Simulation summary

compound & symmetry & system & functional & remark & result \\
\hline
polar orthorhombic hafnia & #29 & complex of substitutional Si on the Hf site and substitutional La on the Hf site, charge 0, spin 1/2, about C1 symmetry, nucleus: O with 3 Hf at 2.06 to 2.12 Å, 2.56 Å from the atom with the most spin & PBEsol on HSE06 geometries & a lower, rearranged state exists; the electron may be partly the host's own & isotropic hyperfine interaction with the oxygen-17 nucleus -6.39 MHz; anisotropic part b of the ¹⁷O hyperfine interaction (A∥ = a$_{iso}$ + 2b) -12.6 MHz; e²qQ/h for ¹⁷O 1.13 MHz; spin-up minus spin-down electron count in the atom's Voronoi cell 0.079 electrons \\
zircon-type ZrSiO$_{4}$ & - & complex of substitutional Y on the Zr site and substitutional N on the O site, charge 0, spin 1, about Cs symmetry, nucleus: O with 1 Si at 1.62 Å, 1 Zr at 2.20 Å and 1 Y at 2.27 Å, 2.7 Å from the atom with the most spin & r2SCAN on HSE06 geometries & in a test radical the isotropic part was over 25% off the all-electron value & isotropic hyperfine interaction with the oxygen-17 nucleus -4.85 MHz; anisotropic part b of the ¹⁷O hyperfine interaction (A∥ = a$_{iso}$ + 2b) -1.70 MHz \\
sapphire (aluminum oxide) & - & complex of substitutional Zn on the Al site and substitutional F on the O site, charge -1, spin 1/2, about C1 symmetry, nucleus: O with 4 Al at 1.85 to 2.02 Å, 3.1 Å from the atom with the most spin & PBEsol on HSE06 geometries & this charge is never the stable one & isotropic hyperfine interaction with the oxygen-17 nucleus -106 MHz; anisotropic part b of the ¹⁷O hyperfine interaction (A∥ = a$_{iso}$ + 2b) -5.44 MHz; e²qQ/h for ¹⁷O 2.51 MHz; spin-up minus spin-down electron count in the atom's Voronoi cell 0.063 electrons \\
rutile (titanium dioxide) & - & substitutional Tc on the Ti site, charge +2, spin 1/2, about C2 symmetry, nucleus: O with 3 Ti at 1.87 to 2.00 Å, 4.6 Å from the atom with the most spin, mean of 4 alike & PBEsol on HSE06 geometries & - & isotropic hyperfine interaction with the oxygen-17 nucleus -1.14 MHz; anisotropic part b of the ¹⁷O hyperfine interaction (A∥ = a$_{iso}$ + 2b) -0.47 MHz; e²qQ/h for ¹⁷O 1.05 MHz; spin-up minus spin-down electron count in the atom's Voronoi cell 0.002 electrons \\
ordered Hf$_{0.5}$Zr$_{0.5}$O$_{2}$ & #7 & complex of H at an interstitial site and substitutional La on the Hf site, polar orthorhombic phase, Hf and Zr in alternate (001) planes, charge -1, spin 1/2, about C1 symmetry, nucleus: O with 1 H at 1.02 Å, 1 Hf at 2.09 Å, 1 Zr at 2.22 Å and 1 La at 2.48 Å, 3.51 Å from the atom with the most spin & HSE06 & this charge is never the stable one & isotropic hyperfine interaction with the oxygen-17 nucleus -74.8 MHz; anisotropic part b of the ¹⁷O hyperfine interaction (A∥ = a$_{iso}$ + 2b) -11.6 MHz; e²qQ/h for ¹⁷O -6.32 MHz; quadrupole asymmetry parameter 0.58; spin-up minus spin-down electron count in the atom's Voronoi cell 0.071 electrons; s-projected spin magnetization within the atom's PAW sphere 0.008 electrons \\
β-gallium(III) oxide & - & complex of substitutional Mg on the Ga site and substitutional Fe on the Ga site, charge -1, spin 5/2, on the Ga site with 6 O at a mean 2.00 Å and the Ga site with 6 O at a mean 2.00 Å, about C1 symmetry, nucleus: O with 2 Ga at 1.83 to 1.93 Å and 1 Fe at 1.99 Å, 1.99 Å from the atom with the most spin & r2SCAN on HSE06 geometries & in a test radical the isotropic part was over 25% off the all-electron value & isotropic hyperfine interaction with the oxygen-17 nucleus -15.1 MHz; anisotropic part b of the ¹⁷O hyperfine interaction (A∥ = a$_{iso}$ + 2b) -2.51 MHz \\
α-quartz GeO2 & P3121 & Hf on Ge's site next to interstitial H, charge 0, spin 1/2, about C1 symmetry, nucleus: O with 2 Ge at 1.73 to 1.76 Å, 1.76 Å from the atom with the most spin & HSE06 & this charge is never the stable one & isotropic hyperfine interaction with the oxygen-17 nucleus -31.4 MHz; anisotropic part b of the ¹⁷O hyperfine interaction (A∥ = a$_{iso}$ + 2b) -9.12 MHz; e²qQ/h for ¹⁷O -7.50 MHz; quadrupole asymmetry parameter 0.58; spin-up minus spin-down electron count in the atom's Voronoi cell 0.052 electrons; s-projected spin magnetization within the atom's PAW sphere 0.004 electrons \\
MgO & Fm-3m & Al on Mg's site next to a vacancy of Mg, charge 0, spin 1/2, about Cs symmetry, nucleus: O with 6 Mg at 2.08 to 2.16 Å, 2.92 Å from the atom with the most spin, mean of 2 alike & PBEsol on HSE06 geometries & HSE06, which gave the structure, may spread the hole too far; its structure isn't quite that of the measured centre & isotropic hyperfine interaction with the oxygen-17 nucleus -1.22 MHz; anisotropic part b of the ¹⁷O hyperfine interaction (A∥ = a$_{iso}$ + 2b) -6.05 MHz; e²qQ/h for ¹⁷O -0.67 MHz; spin-up minus spin-down electron count in the atom's Voronoi cell 0.037 electrons \\
antiferrodistortive STO & - & substitutional Ag on the Ti site, charge -2, spin 1/2, about Ci symmetry, nucleus: O with 1 Ti at 1.80 Å, 1 Ag at 2.15 Å and 3 Sr at 2.53 to 2.98 Å, 2.15 Å from the atom with the most spin, mean of 2 alike & PBEsol on HSE06 geometries & some of the distortion may be the host's own & isotropic hyperfine interaction with the oxygen-17 nucleus -35.6 MHz; anisotropic part b of the ¹⁷O hyperfine interaction (A∥ = a$_{iso}$ + 2b) -11.6 MHz; e²qQ/h for ¹⁷O -1.94 MHz; spin-up minus spin-down electron count in the atom's Voronoi cell 0.072 electrons \\
cubic Y2O3 & Ia-3 & Hf on Y's site next to interstitial O, charge 0, spin 1/2, on the Y site with 6 O at a mean 2.28 Å, about C1 symmetry, nucleus: O with 1 O at 2.16 Å, 1 Hf at 2.18 Å and 3 Y at 2.27 to 2.49 Å, 2.16 Å from the atom with the most spin & DD-PBE0 on HSE06 geometries & this charge is never the stable one & isotropic hyperfine interaction with the oxygen-17 nucleus -72.6 MHz; anisotropic part b of the ¹⁷O hyperfine interaction (A∥ = a$_{iso}$ + 2b) -55.9 MHz; e²qQ/h for ¹⁷O -4.99 MHz; spin-up minus spin-down electron count in the atom's Voronoi cell 0.344 electrons \\
zincite (zinc oxide) & - & complex of substitutional S on the O site and substitutional Cu on the Zn site, charge 0, spin 1/2, about Cs symmetry, nucleus: O with 4 Zn at 1.97 to 1.98 Å, 5.4 Å from the atom with the most spin & DD-PBE0 on HSE06 geometries & - & isotropic hyperfine interaction with the oxygen-17 nucleus -4.13 MHz; anisotropic part b of the ¹⁷O hyperfine interaction (A∥ = a$_{iso}$ + 2b) -1.23 MHz; spin-up minus spin-down electron count in the atom's Voronoi cell 0.007 electrons \\
monoclinic ZrO2 & P21/c & Mn on Zr's site, charge -1, spin 2, about C1 symmetry, nucleus: O with 1 Mn at 1.93 Å and 2 Zr at 2.06 Å, 1.93 Å from the atom with the most spin & DD-PBE0 on HSE06 geometries & - & isotropic hyperfine interaction with the oxygen-17 nucleus -0.42 MHz; anisotropic part b of the ¹⁷O hyperfine interaction (A∥ = a$_{iso}$ + 2b) 2.05 MHz; e²qQ/h for ¹⁷O -2.86 MHz; spin-up minus spin-down electron count in the atom's Voronoi cell -0.011 electrons \\
zircon-type hafnium silicate & - & complex of substitutional Y on the Hf site and a Si antisite on the Hf site, charge -2, spin 1/2, about C1 symmetry, nucleus: O with 2 Si at 1.65 to 1.74 Å and 1 Y at 2.32 Å, 1.74 Å from the atom with the most spin & PBEsol on HSE06 geometries & - & isotropic hyperfine interaction with the oxygen-17 nucleus -28.0 MHz; anisotropic part b of the ¹⁷O hyperfine interaction (A∥ = a$_{iso}$ + 2b) -7.24 MHz; e²qQ/h for ¹⁷O -4.14 MHz; spin-up minus spin-down electron count in the atom's Voronoi cell 0.044 electrons \\
bixbyite In2O3 & Ia-3 & Sn on In's site next to interstitial O, charge 0, spin 1/2, on the In site with 6 O at a mean 2.19 Å, about C1 symmetry, nucleus: O with 1 Sn at 2.08 Å, 2 In at 2.09 to 2.16 Å and 1 O at 2.14 Å, 2.14 Å from the atom with the most spin & PBEsol on HSE06 geometries & this charge is never the stable one & isotropic hyperfine interaction with the oxygen-17 nucleus -54.0 MHz; anisotropic part b of the ¹⁷O hyperfine interaction (A∥ = a$_{iso}$ + 2b) -58.8 MHz; e²qQ/h for ¹⁷O -3.74 MHz; spin-up minus spin-down electron count in the atom's Voronoi cell 0.370 electrons \\
alpha-quartz SiO2 & P3221 & N on O's site next to interstitial Na, charge +1, spin 1/2, about C1 symmetry, nucleus: O with 2 Si at 1.59 to 1.62 Å, 2.74 Å from the atom with the most spin & DD-PBE0 on HSE06 geometries & - & isotropic hyperfine interaction with the oxygen-17 nucleus -1.06 MHz; anisotropic part b of the ¹⁷O hyperfine interaction (A∥ = a$_{iso}$ + 2b) -2.00 MHz; e²qQ/h for ¹⁷O -4.93 MHz; spin-up minus spin-down electron count in the atom's Voronoi cell 0.009 electrons \\
rutile tin dioxide & #136 & substitutional Zn on the Sn site, charge 0, spin 1, about C2v symmetry, nucleus: O with 2 Sn at 2.03 Å and 1 Zn at 2.08 Å, 2.92 Å from the atom with the most spin, mean of 2 alike & r2SCAN on HSE06 geometries & a lower, rearranged state exists; in a test radical the isotropic part was over 25% off the all-electron value & isotropic hyperfine interaction with the oxygen-17 nucleus -3.62 MHz; anisotropic part b of the ¹⁷O hyperfine interaction (A∥ = a$_{iso}$ + 2b) -3.82 MHz \\
sinoite (disilicon dinitride oxide) & - & complex of substitutional Al on the Si site and substitutional Al on the Si site, charge -1, spin 1/2, about C1 symmetry, nucleus: O with 1 Si at 1.59 Å and 1 Al at 1.70 Å, 2.81 Å from the atom with the most spin & DD-PBE0 on HSE06 geometries & - & isotropic hyperfine interaction with the oxygen-17 nucleus -10.6 MHz; anisotropic part b of the ¹⁷O hyperfine interaction (A∥ = a$_{iso}$ + 2b) -2.42 MHz; e²qQ/h for ¹⁷O -3.45 MHz; spin-up minus spin-down electron count in the atom's Voronoi cell 0.013 electrons \\